Computed values

1. monoclinic PtPdNi2Si4 (Pm), +2.4% (001) biaxial strain: r2SCAN volume 13.7 Å³ per atom